Ba₂PbIrO₆ (space group C2/m) by r2SCAN meta-GGA -> maximum atomic magnetic moment μ_max 1.16 μ_B, magnetisation μ_0M 0.00 T, energy by which FM order is favored over the best competing order -39 meV per magnetic atom
Sr₂NiAl₂O₇ (space group P4̄2₁m) by r2SCAN meta-GGA -> formation enthalpy -2.58 eV per atom